Simulation summary

r2SCAN run on hexagonal ScRh3B4 (space group No. 176), point defect Mg_Sc, site fraction 1/4 finished: energy of substitution = 2.06 eV
WC run on hexagonal YAuO2 (space group No. 194), point defect La_Y, site fraction 1/8 finished: energy of substitution = 0.71 eV
HSE06 run on tetragonal Ta2CrB2 (space group No. 127), point defect C_B, site fraction 1/12 finished: energy of substitution = 1.19 eV
HSE06 run on trigonal CdHg2ZnS4 (space group No. 156), point defect Bi_Cd, site fraction 1/4 (remark: doubtful: it includes the strain energy of another functional's geometry) finished: energy of substitution = 2.67 eV
r2SCAN+D3(BJ)-ATM run on orthorhombic Sr2La2O5 (space group No. 64), point defect Hf_La, site fraction 1/8 finished: energy of substitution = 1.68 eV
r2SCAN+SOC run on Ti2IrRhNi2Al2 (space group P-4m2), Hf substituting for Ti, 1 in 8 (remark: doubtful: it includes the strain energy of another functional's geometry) finished: energy of substitution = 0.07 eV
MACE-MPA-0 (machine-learned potential) run on hexagonal Fe3Al2Ge (space group No. 194), point defect Cu_Fe, site fraction 1/18 finished: energy of substitution = 0.32 eV
LDA run on CsRb4Br5 (space group Immm), K substituting for Rb (site 2 of 2), 1 in 12 finished: energy of substitution = 0.08 eV
PBEsol run on Ba2CuSi2O7 (space group P-421m), S substituting for O (site 1 of 3), 1 in 28 finished: energy of substitution = 4.16 eV
PBEsol run on tetragonal MoFeRh14 (space group No. 123), point defect Pd_Rh (site 2 of 5), site fraction 1/28 finished: energy of substitution = -0.05 eV
r2SCAN+SOC run on orthorhombic Ag3BiSe4 (space group No. 31), point defect Cl_Se (site 1 of 3), site fraction 1/16 (remark: doubtful: it includes the strain energy of another functional's geometry) finished: energy of substitution = -1.41 eV
r2SCAN run on Ga8P3As3Sb2 (space group Amm2), Cd substituting for Ga (next to 4 As), 1 in 16 finished: energy of substitution = 0.84 eV
r2SCAN+SOC run on trigonal Hg2Zn4SeTe5 (space group No. 156), point defect Au_Zn (site 1 of 4), site fraction 1/12 finished: energy of substitution = 1.38 eV
HSE06 run on monoclinic LaPd8Cu4 (space group No. 12), point defect Au_Pd (12-fold site), site fraction 1/16 finished: energy of substitution = -0.08 eV
r2SCAN run on tetragonal TiWCo3Al3 (space group No. 115), point defect Hf_W, site fraction 1/4 finished: energy of substitution = -0.59 eV
HSE06 run on Sr5Cu3 (space group Fmmm), Pd substituting for Cu (8-fold site), 1 in 12 finished: energy of substitution = -1.43 eV
PBEsol run on A15 Nb3Te, point defect B_Te, site fraction 1/8 finished: energy of substitution = 1.63 eV
r2SCAN+rVV10 run on trigonal PtPd3Te8 (space group No. 164), point defect In_Pd (site 2 of 2), site fraction 1/9 finished: energy of substitution = 0.37 eV
HSE06 run on tetragonal Sr2CaAu2 (space group No. 127), point defect Sc_Ca, site fraction 1/6 (remark: doubtful: it includes the strain energy of another functional's geometry) finished: energy of substitution = 0.63 eV
HSE06 run on monoclinic Al2AsSb (space group No. 6), point defect Si_Al (site 1 of 6), site fraction 1/12 (remark: doubtful: it includes the strain energy of another functional's geometry) finished: energy of substitution = 1.91 eV
HSE06 run on Nb3B2 (space group P4/mbm), Ti substituting for Nb (6-fold site), 1 in 18 finished: energy of substitution = 0.31 eV
PET-MAD-S 1.6 (machine-learned potential) run on GeSi4C2 (space group Cm), As substituting for Si (site 5 of 8), 1 in 24 finished: energy of substitution = -0.04 eV
r2SCAN run on tetragonal MgCdZn2Se4 (space group No. 121), point defect Br_Se, site fraction 1/16 finished: energy of substitution = 1.36 eV
r2SCAN run on Rb3MgH5 (space group I4/mcm), Au substituting for Mg, 1 in 4 finished: energy of substitution = 1.14 eV
MACE-MPA-0 (machine-learned potential) run on orthorhombic La2PtNi4Sb3 (space group No. 21), point defect As_Sb (5-fold site), site fraction 1/9 finished: energy of substitution = -0.48 eV
TM run on tetragonal U2Co2In (space group No. 127), point defect La_U, site fraction 1/12 (remark: doubtful: it includes the strain energy of another functional's geometry) finished: energy of substitution = -0.18 eV
TM run on tetragonal IrO2 (space group No. 136), point defect Nb_Ir, site fraction 1/8 (remark: doubtful: it includes the strain energy of another functional's geometry) finished: energy of substitution = -5.59 eV
LDA run on tetragonal K2NaZnF6 (space group No. 87), point defect Sr_K, site fraction 1/6 (remark: doubtful: it includes the strain energy of another functional's geometry) finished: energy of substitution = -6.25 eV
SOGGA run on trigonal Ga7AlN5As3 (space group No. 156), point defect In_Ga (next to 1 N), site fraction 1/14 (remark: doubtful: it includes the strain energy of another functional's geometry) finished: energy of substitution = 1.80 eV
HSE06 run on orthorhombic K2CuVS4 (space group No. 70), point defect Cl_S, site fraction 1/16 finished: energy of substitution = -0.63 eV
r2SCAN run on AgCuS (space group Cmcm), Br substituting for S, 1 in 8 finished: energy of substitution = 1.48 eV
optB88-vdW run on tetragonal LiCuAl2Se4 (space group No. 82), point defect Pb_Li, site fraction 1/8 (remark: doubtful: it includes the strain energy of another functional's geometry) finished: energy of substitution = 4.21 eV